At the DFT (r2SCAN) level, the Ru_Cu-H_i pair in cubic Cu [Fm$\bar{3}$m] (108-site supercell, pair separation 1.73 Å, 4 common host neighbors, H coordinated by 5 Cu) (remark: not checked against measurements) shows a binding energy of the complex (positive if association is favoured) of 0.311 eV.